Calculated properties

r2SCAN with HSE06 band edges gives N_S in orthorhombic CZSiS (2a position with (x, y, z) = (0, 0.68, 0.34)) (remark: further charges may be stable) an unpaired electron count at charge 0 of 1 and an unpaired electron count at charge -1 of 0.00.

r2SCAN+rVV10 with HSE06 band edges predicts that Te_Zn in ordered ZnTe0.25Se0.75 (P-43m, #215) has an unpaired electron count at charge +2 of 0.00, an unpaired electron count at charge +1 of 1, an unpaired electron count at charge 0 of 0.00, an unpaired electron count at charge -1 of 1 and an unpaired electron count at charge -2 of 0.00.

r2SCAN with HSE06 band edges gives F_S in RhSnS (P2_1/c, #14) (remark: further charges may be stable) an unpaired electron count at charge 0 of 1 and an unpaired electron count at charge -1 of 0.00.

r2SCAN with HSE06 band edges predicts that Cl on O's site in ZnPt3O6 (Cmmm) (site 4j at 0 0.15 0.5) (remark: further charges may be stable) has an unpaired electron count at charge +1 of 0.00 and an unpaired electron count at charge 0 of 1.

r2SCAN with HSE06 band edges gives Vac_Al in ordered AgGa0.5Al0.5S2 (I-4, #82) an unpaired electron count at charge +2 of 1, an unpaired electron count at charge +1 of 0.00, an unpaired electron count at charge 0 of 1, an unpaired electron count at charge -1 of 2, an unpaired electron count at charge -2 of 1 and an unpaired electron count at charge -3 of 0.00.

r2SCAN with HSE06 band edges predicts that N on S's site in Ba2Cu2Cd2S5 (C2/m) (site 4i at 0.13 0 0.44) has an unpaired electron count at charge +1 of 0.00, an unpaired electron count at charge 0 of 1 and an unpaired electron count at charge -1 of 0.00.

r2SCAN with HSE06 band edges gives H_i in zircon-type scandium orthovanadate (I4_1/amd, #141) (remark: further charges may be stable) an unpaired electron count at charge +1 of 0.00 and an unpaired electron count at charge 0 of 1.

r2SCAN with HSE06 band edges predicts that Vac_Si in TiSi2O6 (C2/c, #15) has an unpaired electron count at charge -4 of 0.00.

r2SCAN with HSE06 band edges predicts that Ge_Zn in stannite CZGeSe (I-42m, #121) (remark: further charges may be stable) has an unpaired electron count at charge +2 of 0.00, an unpaired electron count at charge +1 of 1 and an unpaired electron count at charge 0 of 0.00.

r2SCAN+rVV10 with HSE06 band edges predicts that Fe_Sc in BiScS3 (P2_1/m, #11) has an unpaired electron count at charge 0 of 5 and an unpaired electron count at charge -1 of 4.

r2SCAN with HSE06 band edges gives Al_Si in Ca3Al2Si3O12 garnet (remark: further charges may be stable) an unpaired electron count at charge 0 of 1 and an unpaired electron count at charge -1 of 0.00.

r2SCAN+rVV10 with HSE06 band edges predicts that Vac_Zn in ordered Mg0.5Zn0.5Se (R3m, #160) has an unpaired electron count at charge +2 of 0.00, an unpaired electron count at charge -1 of 1 and an unpaired electron count at charge -2 of 0.00.